{"compound": "the reaction C2H2* → CHC* + H* on Si-terminated hexagonal MoSi2(10-11)", "method": "r2SCAN+rVV10//rev-vdW-DF2", "remark": "the same calculation in rev-vdW-DF2 missed its lab check", "forward activation barrier from the adsorbed reactant [eV]": 1.45, "apparent activation energy relative to the gas-phase reactant [eV]": -1.54}
{"compound": "reaction Zn(hfac)* → Zn* + hfac* on Ir(111)", "system": "hfac: hexafluoroacetylacetonate", "method": "rev-vdW-DF2", "remark": "this method missed its lab check", "forward activation barrier from the adsorbed reactant [eV]": 0.47}
{"compound": "surface reaction CH3N(CH2)CH2_ads → CH3N(CH)CH2_ads + H_ads on single-crystal Mo(110)", "method": "r2SCAN+rVV10//rev-vdW-DF2", "remark": "the same calculation in rev-vdW-DF2 missed its lab check", "forward activation barrier from the adsorbed reactant [eV]": 0.66}
{"compound": "reaction Co(acac)3* → Co(CH3C(O)CHC(CH2)O)(acac)2* + H* on Si-terminated CoSi2(111)", "system": "acac: acetylacetonate", "method": "optB88-vdW//rev-vdW-DF2", "remark": "the same calculation in rev-vdW-DF2 missed its lab check", "forward activation barrier from the adsorbed reactant [eV]": 1.05, "apparent activation energy relative to the gas-phase reactant [eV]": -0.03}
{"compound": "the reaction Co(PF3)* → Co* + PF3* on Al/Co-terminated CoAl(110)", "method": "r2SCAN+rVV10//rev-vdW-DF2", "remark": "the same calculation in rev-vdW-DF2 missed its lab check; the energy of spin polarization is rev-vdW-DF2's; the saddle has no imaginary mode on a rigid slab; may be too high, as its change with spin is borrowed; an earlier saddle may be higher; the saddle is mainly another motion than the bond's breaking; the slab's lower magnetic state isn't used; the top lies below the separated reactants or products", "forward activation barrier from the adsorbed reactant [eV]": -0.01}
{"compound": "elementary step Ti(CH3)Cl* + * → Ti(CH3)* + Cl* on C54-TiSi2(111) with Si termination", "method": "r2SCAN+rVV10//rev-vdW-DF2", "remark": "the same calculation in rev-vdW-DF2 missed its lab check", "forward activation barrier from the adsorbed reactant [eV]": 0.85}
{"compound": "CHOH(ads) → HCO(ads) + H(ads) on Al-terminated RuAl(100)", "method": "optB88-vdW//rev-vdW-DF2", "remark": "the same calculation in rev-vdW-DF2 missed its lab check", "forward activation barrier from the adsorbed reactant [eV]": 0.65}
{"compound": "CH3CHCH(a) → CH3CCH(a) + H(a) on NiAl(110)-Al/Ni", "method": "r2SCAN+rVV10//rev-vdW-DF2", "remark": "the same calculation in rev-vdW-DF2 missed its lab check", "forward activation barrier from the adsorbed reactant [eV]": 0.64}
{"compound": "reaction Rh(C2H4)2(acac)* → Rh(CH3C(O)CHC(CH2)O)(C2H4)2* + H* on Rh(111) precovered with 23.5 B per nm²", "system": "1.57 nm² cell, acac: acetylacetonate", "method": "RPBE//rev-vdW-DF2", "remark": "an adsorbed state may be short-lived; the layer has a lower arrangement that the search missed; the search may have missed a lower arrangement of the layer; the reactant is unbound in this method, so this means little", "forward activation barrier from the adsorbed reactant [eV]": 1.13}
{"compound": "reaction Ti(N(CH3)2)2Cp(NH)* → Ti(N(CH3)2)Cp(NH)* + N(CH3)2* on N/Ti-terminated TiN(100)", "method": "optB88-vdW//rev-vdW-DF2", "remark": "the same calculation in rev-vdW-DF2 missed its lab check", "forward activation barrier from the adsorbed reactant [eV]": 0.53}
{"compound": "decomposition of adsorbed CHCHO to adsorbed HCO and adsorbed CH on the Cu(111) surface", "method": "r2SCAN+rVV10//rev-vdW-DF2", "remark": "the same calculation in rev-vdW-DF2 missed its lab check", "forward activation barrier from the adsorbed reactant [eV]": 1.89}
{"compound": "the reaction MoO2(NH3)Br2* → MoO2Br2* + NH3* on Mo/N-terminated β-Mo2N(001)", "method": "r2SCAN+rVV10//rev-vdW-DF2", "remark": "the same calculation in rev-vdW-DF2 missed its lab check", "forward activation barrier from the adsorbed reactant [eV]": 0.97}
{"compound": "conversion of adsorbed N2H4 to 2 NH2 adsorbates on acac/Ru(0001) at a surface ligand density of 1.9 nm⁻²", "system": "1.59 nm² cell, acac: acetylacetonate", "method": "RPBE//rev-vdW-DF2", "forward activation barrier from the adsorbed reactant [eV]": 0.62, "reverse barrier height, E_b,rev, from products at infinite separation on the surface [eV]": 1.19}
{"compound": "the reaction CH3N(C)CHCHN(CH2)CH2* → CH2N(CH2)CHCH* + CH3NC* on Ni-terminated δ-Ni2Si(100) (axes b < a < c)", "method": "RPBE//rev-vdW-DF2", "forward activation barrier from the adsorbed reactant [eV]": 1.24}
{"compound": "the reaction CH3CH2C* → CH3CHC* + H* on Al-terminated Al3Ti(110)", "method": "r2SCAN+rVV10//rev-vdW-DF2", "remark": "the same calculation in rev-vdW-DF2 missed its lab check", "forward activation barrier from the adsorbed reactant [eV]": 0.57}
{"compound": "CCCC_ads → CCC_ads + C_ads on RhSi(011) (MnP prototype, Si surface termination, Miller indices for b < a < c)", "method": "optB88-vdW//rev-vdW-DF2", "remark": "the same calculation in rev-vdW-DF2 missed its lab check", "forward activation barrier from the adsorbed reactant [eV]": 2.21}